compound  case  theory  remark  effective coordination number (ECoN) of cation layer 7 from the higher-vacuum-level surface  effective coordination number (ECoN) of cation layer 8 from the higher-vacuum-level surface
a free-standing (011) film of 8 cation layers cut from monoclinic (P21/c) Hf0.5Zr0.5O2  Hf and Zr in alternate planes, with 1 NH3 taken up on each face per 38 Å² cell  r2SCAN+rVV10  not checked against measurements; sensitive to the arrangement of H  6.5  5.8